DFT results

Q: What does PBEsol give for orthorhombic ordered AlTa0.5Nb0.5O4 (space group Imm2, No. 44)?
A: The K0 is 224 GPa.

Q: What does MACE-MPA-0 (machine-learned potential) give for CoAuAg2 (space group R3m)?
A: The K0 is 109 GPa.

Task: estimate the SevenNet-0 (machine-learned potential) result for tetragonal Ag2AlBO4 (space group I-4, No. 82).
Answer: K0 140 GPa

Task: estimate the PBEsol result for orthorhombic ordered Ta0.75Nb0.25Pt (space group Fmm2, No. 42).
Answer: K0 266 GPa

Task: estimate the PET-OMAD-S (machine-learned potential) result for cubic MgTaCu2 (space group Fm-3m, No. 225).
Answer: K0 134 GPa

Q: What does LDA give for trigonal KAgSnCl6 (space group P312, No. 149)?
A: The K0 is 21 GPa.

Q: What does HSE06 give for cubic Ni2PbO4 (space group Fd-3m, No. 227)?
A: The K0 is 169 GPa.

Q: What does PET-OMat-S+D3(BJ) (machine-learned potential) give for rhombohedral Al2PbBr6 (space group R3, No. 146)?
A: The K0 is 9 GPa.

Q: What does PBEsol give for tetragonal TaW5Ti2 (space group I4/mmm, No. 139)?
A: The K0 is 249 GPa.

Task: estimate the PBEsol result for monoclinic ordered In0.5Ga0.25Al0.25Se (space group C2, No. 5).
Answer: K0 25 GPa

Q: What does SevenNet-0 (machine-learned potential) give for orthorhombic V3Mn6Al2Ga (space group Immm, No. 71)?
A: The K0 is 163 GPa.

Q: What does SevenNet-l3i5 (machine-learned potential) give for hexagonal Ta4Ni3 (space group P6/mmm, No. 191)?
A: The K0 is 227 GPa.

Q: What does PBEsol give for orthorhombic NbW2Si6 (space group C222, No. 21)?
A: The K0 is 218 GPa.

Q: What does MACE-MPA-0 (machine-learned potential) give for NaIn2GaBr4 (space group P2/m)?
A: The K0 is 18 GPa.

Task: estimate the PBEsol result for orthorhombic ordered HfZr0.5Ti0.5N (space group Amm2, No. 38).
Answer: K0 202 GPa

Q: What does PET-MAD-S 1.6 (machine-learned potential) give for KRbAgRhF6 (space group F-43m)?
A: The K0 is 56 GPa.